Compound  Symmetry  Theory  Remark  ω_max(Γ) [cm⁻¹]
SnZn2S3  I4/mmm  PET-MAD-S 1.6 (machine-learned potential)  without LO-TO splitting  304